DFT results

Task: estimate the HSE06 on r2SCAN geometries result for Ca on Ga's site at the prismatic stacking fault on (11-20) in GaN (space group P63mc) (with a shift of 1/2[1-101], charge -1) (remark: not checked against measurements).
Answer: E_seg at the site nearest the fault plane, negative for binding -0.446 eV

Q: What does rev-vdW-DF2 give for an ordered monolayer of the thiol C8H18S (R-SH → RS* + ½ H2, R = octyl) on bare Cu(111) surface (molecules packed at 5.21 per nm², 2 to a cell) (remark: without the metal adatoms that real thiolates bind)?
A: The N_gauche in the tails is 0 per cell, the average number of molecule–surface bonds is 3 per molecule and the average S–Cu bond length (molecule–surface) is 2.40 Å.

Q: What does optB88-vdW//rev-vdW-DF2 give for Ni(Me-amd) adsorbed on Ni/Si-terminated NiSi(111) (Me-amd: N,N'-dimethylacetamidinate) (remark: the same calculation in rev-vdW-DF2 missed its lab check)?
A: The reaction energy to form it from solid nickel and gaseous CH₄, NH₃ and H₂ is 1.83 eV.

Task: estimate the ωB97X-D3(BJ) result for gaseous ZrFCl2 (name: dichlorofluorozirconium).
Answer: Zr–F separation 1.897 Å, centre-to-ligand Zr–Cl distance 2.339 Å, ∠Cl–Zr–Cl 121 deg and angle between the Zr–Cl and Zr–F bonds 119 deg

Q: What does rev-vdW-DF2 give for atomic Cl adsorbed on Al-terminated θ-CuAl2(001) precovered with 5.5 Cl per nm² (1.46 nm² cell)?
A: The net Bader charge of the adsorbate is -0.82 e, the ΔΦ (after minus before adsorption) is 0.02 eV and the highest adsorbate normal-mode frequency (harmonic approximation) is 234 1/cm.

Task: estimate the CCSD(T)//PBE0-D3(BJ) result for the gas-phase reaction IrF6 + H2 → IrHF5 + HF (remark: not checked against measurements).
Answer: reaction enthalpy at 298 K -29.6 kJ/mol

Q: What does ωB97M-V//ωB97X-D3(BJ) give for gaseous HfCl3(NCO) (name: trichloro(isocyanato)hafnium) (remark: not checked against measurements)?
A: The ionisation energy (vertical) is 11.50 eV, the adiabatic ionization energy is 11.07 eV, the vertical electron affinity is 0.59 eV, the adiabatic electron affinity E_ea is 1.19 eV and the vertical detachment energy of the anion is 2.42 eV.

Q: What does PBE0-D3(BJ)/SMD//B3LYP-D4 give for the aqueous oxidation of the Si-Si bond of Si(SiH3)F2-SiH3 (a cluster model of silicon) by peracetic acid (3 further explicit waters, etchant at 1 mol/L, multistep oxidation) (remark: this method missed its lab check)?
A: The ΔG of the reactant complex vs. separated reactants (25 °C) is 28.1 kJ/mol, the activation free energy ΔG‡ from the isolated reactants to TS1 at 25 °C (H transfer with formation of the Si-O bond) is 36.2 kJ/mol, the relative Gibbs energy of the intermediate adduct (25 °C, separated reactants taken as zero) is 30.3 kJ/mol, the Gibbs free energy change from the free reactants to the second transition state (Si–O bond forms as the Si–Si and O–O bonds break) at 25 °C is 45.7 kJ/mol and the Gibbs free energy of the product complex relative to the separated reactants at 25 °C is -506.1 kJ/mol.

Task: estimate the r2SCAN-D4//ωB97X-D3(BJ) result for gaseous Mo(NtBu)⁻ (quartet, anion of: (tert-butylimido)molybdenum).
Answer: E(sextet) − E(quartet) -0.01 eV

Q: What does HSE06 give for a C atom (bonded to 4 Si at 1.79 to 1.86 Å; 2.7 Å from the defect's centre; 1.6 Å into the 4H-SiC from the interface at the Si face (0001) of 4H-SiC) at interstitial H (charge 0; spin moment 1 μB; 0.6 Å into the amorphous SiO2 from the interface at the Si face (0001) of 4H-SiC) in a stack of 4H-SiC slab with SiO₂-covered polar surfaces (remark: one small model of the interface)?
A: The ground-state intrinsic atomic orbital charge q_IAO of C is -1.09 e.

Q: What does RPBE//rev-vdW-DF2 give for the reaction Ir(Me-amd)(CO)2* → Ir(CH3NC(CH3)NCH2)(CO)2* + H* on Al/Ir-terminated IrAl(110) (Me-amd: N,N'-dimethylacetamidinate) (remark: this method puts whole depositions too far uphill)?
A: The reaction energy E_rxn, non-interacting separate adsorbates is -0.15 eV.

Q: What does rev-vdW-DF2 on r2SCAN+rVV10 geometries give for one Fe atom on free-standing pristine monolayer GaSe (remark: the same calculation in r2SCAN+rVV10 missed its lab check)?
A: The binding energy at the most stable site, relative to the free atom (positive = bound) is 3.15 eV and the E_TS − E_free atom for penetration through the sheet is -0.75 eV.

Task: estimate the HSE06 result for a-Al₂O₃/a-InGaZnO₄ interface with a nearby oxygen vacancy (5.1 Å from interface 1 in a-InGaZnO₄, coordinated by 2 Ga and 2 Zn) (remark: one site in one model; shallow levels aren't counted; includes a wider rearrangement of the stack; a lower structure may be missing).
Answer: charge state stable throughout the band gap of amorphous InGaZnO₄ 2 e

Q: What does r2SCAN+rVV10 on r2SCAN geometries give for an extra Cu atom in amorphous Ge2As3Se5 (charge -1, Fermi level at mid-gap, mean over cells' lowest sites) (remark: not checked against measurements; a learned potential made the glass; the guest binds to a flaw of the glass in some cells; the glass settled further in some cells)?
A: The formation energy in the Cu-rich limit (bulk Cu reference) is 0.46 eV and the dissolution energy with respect to a free Cu atom is -3.67 eV.

Task: estimate the PBE0-D3(BJ)//ωB97X-D3(BJ) result for the gas-phase ion-pair formation e⁻ + ReOF → ReF⁺ + O⁻ + e⁻ (remark: not checked against measurements).
Answer: E_th (thermochemical, 0 K) 13.31 eV

Task: estimate the DD-RSH-CAM result for a Cu substitutional on Ti in ordered PbZr₀.₅Ti₀.₅O₃ (space group R3m).
Answer: Cu–O nearest-neighbour bond length for charge +1 1.98 Å, off-center displacement of Cu (charge state +1) 0.17 Å, Cu–O nearest-neighbour bond length for charge -2 1.99 Å, off-center displacement of Cu (charge state -2) 0.07 Å, Cu–O nearest-neighbour bond length for charge -3 1.86 Å and off-center displacement of Cu (charge state -3) 0.86 Å

Task: estimate the LAK + Boltzmann transport with a constant mean free path result for rock-salt ZrC (space group Fm-3m) (r2SCAN structure) (remark: not checked against measurements).
Answer: transverse orbital magnetoresistance Δρ/ρ at Bλ = 100 T nm (averaged over three axes) 1.6 %, transverse orbital magnetoresistance Δρ/ρ at Bλ = 1000 T nm (averaged over three axes) 67 %, three-axis-averaged longitudinal orbital magnetoresistance at Bλ = 100 T·nm 0.12 % and three-axis-averaged longitudinal orbital magnetoresistance at Bλ = 1000 T·nm 2.3 %

Task: estimate the ωB97M-V//ωB97X-D3(BJ) result for the gas-phase dissociation RuMe(CO)⁺ → Ru(CO)⁺ + CH3 (remark: not checked against measurements).
Answer: dissociation energy at 0 K 2.28 eV

Q: What does ωB97M-V//ωB97X-D3(BJ) give for the MoF₅⁺ + OH + 2e⁻ channel in electron ionization of gas-phase MoF₅(OH) (remark: not checked against measurements)?
A: The E_th (thermochemical, 0 K) is 12.88 eV.

Task: estimate the r2SCAN+rVV10//rev-vdW-DF2 result for Al(acac) adsorbed on Al/Ni-terminated NiAl(110) (acac: acetylacetonate) (remark: the same calculation in rev-vdW-DF2 missed its lab check).
Answer: reaction energy to form it from solid aluminum and gaseous CH₄, H₂O and H₂ 3.14 eV

Q: What does r2SCAN on r2SCAN+rVV10 geometries give for a surface Al atom (bonded to 6 O; 1.3 Å below the surface's top heavy atom; one of 7 alike) of pristine α-Al₂O₃(0001)?
A: The ground-state Bader charge of Al is 2.52 e and the Bader atomic charge q(Al) in the core-hole final state, hole charge counted is 2.98 e.

Q: What does scalar-relativistic Hartree-Fock give for an isolated pair of neutral V and Sb atoms (lowest electronic state found, relative to the separate atoms) (remark: not checked against measurements)?
A: The interaction energy ΔE_int at 2 Å is 3.874 eV, the interaction energy ΔE_int at 2.2 Å is 1.595 eV and the interaction energy ΔE_int at 2.4 Å is 0.313 eV.

Q: What does r2SCAN on r2SCAN+rVV10 geometries give for an O atom (bonded to H and C) of intact adsorbed HCOOH on dried amorphous SiO2, with strained, exposed Si and 1.4 free OH per nm² (coverage 0.69 per nm²) (remark: one small patch, and a learned potential made the glass; the surface is metastable, as it has a lower form; at best metastable, as a reacted form is lower; less sure, as electrons probably drifted into a level that the hole pulls down)?
A: The Bader atomic charge q(O) in the core-hole final state, hole charge counted is -0.69 e and the adsorbate's uptake of Bader electrons in response to core ionisation (overstates the charge transfer) is 0.22.

Task: estimate the a mean-field microkinetic model on optB88-vdW//rev-vdW-DF2 (worse than guessing on published processes) result for thermal ALD of TiAl on Al-terminated γ-TiAl(110) using TiCl₄ followed by Al(C₂H₅)₃ (doses: 10 Pa for 2 s then 100 Pa for 10 s, with 5 s purges) (remark: this model missed its lab check; saturation is unsure, as dense layers rebuild the surface; self-limited growth, with solid TiC favoured).
Answer: net growth per cycle (GPC) of Al at 200 °C 0.46 atoms/nm² and net growth per cycle (GPC) of Ti at 200 °C 0.46 atoms/nm²